Task: estimate the HISS result for P on O's site in monoclinic HfO2 [P21/c] (on the O site with 4 Hf neighbours at a mean 2.20 Å, net spin 0 μB at charge +5 and 1 μB at charge +4, in a metastable form at charge +5) (remark: it has rearranged away from the named sites; one charge is never the lowest (negative U); an unsure charge correction; such values missed their lab check).
Answer: E_em for electron capture at q = +5 (vertical, if radiative) 1.26 eV and vertical electron photoionization energy of the defect in charge state +4 6.18 eV